Computed values

Task: estimate the LDA result for C$_2$Sc$_4$SeSn in P-6m2.
Answer: E$_{form}$ -1.0 eV per atom

Q: What does PET-MAD-S 1.6 (machine-learned potential) give for BeSe$_5$Zn$_4$ in I-4m2?
A: The E$_{form}$ is -0.9 eV per atom.